First-principles data

monoclinic CuSb4AlTe8 (space group C2/m), +2% [010] uniaxial strain / rev-vdW-DF2 / largest Sb–ligand distance in the first coordination shell: 3.309 angstrom / average strain perpendicular to the loading direction: -0.682 %